We ran r2SCAN+rVV10 on Ca3Th2PuP6 (C2/m, monoclinic) and found that its magnetic moment per atom is 0.00 Bohr magnetons per atom.
When InBi3 (C222, orthorhombic) is calculated with r2SCAN+rVV10, the theoretical band gap is 0.00 eV.